DFT results

r2SCAN meta-GGA predicts that rhombohedral MnHfO₃ in R3̄ has a ΔHf of -2.99 eV per atom.
r2SCAN meta-GGA gives triclinic lutetium scandate in P1̄ a ΔHf of -3.84 eV per atom.